First-principles data

adsorbate-free Al(111) surface, ordered monolayer of the alkyne C14H26 (R-C≡CH → RCC* + ½ H2, R = dodecyl), 4.84 molecules/nm², 1 per cell by BEEF-vdW on rev-vdW-DF2 geometries (remark: not checked against measurements) => work function of the uncoated surface 4.32 eV
adsorbate-free Cu(110) surface, ordered monolayer of the thiol C12H26S (R-SH → RS* + ½ H2, R = dodecyl), 3.72 molecules/nm², 1 per cell by optB88-vdW on rev-vdW-DF2 geometries (remark: not checked against measurements; noisy by about 0.05 eV) => work function of the uncoated surface 4.77 eV
adsorbate-free Ir(111) surface, ordered monolayer of the amine C4H11N (R-NH2 → RNH2*, R = butyl), 3.93 molecules/nm², 1 per cell by rev-vdW-DF2 (remark: not checked against measurements) => work function of the uncoated surface 5.78 eV